Formula, Symmetry, Case, Functional, Remark, Result
Th2Cu2In, "Cmmm, no. 65", -, GGA-PBEsol, -, volume 22.1 Å^3/atom
KNb12S16, "P-3, no. 147", spin-restricted, r²SCAN, -, density 5.02 g/cm^3; atomization energy per atom 5.65 eV per atom; DOS at the Fermi level 0.27 per eV per atom
Zr5FeSb3 (10-10), "P6_3/mcm, no. 193", -, r²SCAN, -, ΔE_ads of undissociated H2O at the r²SCAN level -1.07 eV
InSbSe, "Pnma, no. 62", -, HSEsol, -, net magnetic moment μ 0.00 μB per atom
Sr2Pd3In, "R-3m, no. 166", -, r²SCAN, -, computed E_g 0.00 eV
AgGaTeSe, "I2_12_12_1, no. 24", -, "the study of doping limits (r2SCAN+rVV10, against HSE06's band edges)", -, n-type doping limit below the CBM 0.45 eV; p-type doping limit above the VBM -0.06 eV
La4CoO8, "Cmmm, no. 65", -, HSE, the magnetic order is undecided, largest local moment 0.91 Bohr magnetons; saturation magnetic polarisation J_s 0.00 T; energy advantage of parallel spin alignment over the best alternative arrangement -1 meV per magnetic atom
Pb2HgO2I2, "C2/m, no. 12", -, optB86b-vdW, -, net magnetic moment μ 0.00 μB per atom